According to rev-vdW-DF2, COOH(ads) on Ru(0001) at a preadsorbed DMBD coverage of 1.3 nm⁻² (1.59 nm² cell, dmbd: 2,3-dimethylbutadiene) (remark: this method missed its lab check on clean surfaces; the clean surface's cell may differ in width) has a change in adsorption energy from the clean surface (positive if weaker) of -0.22 eV.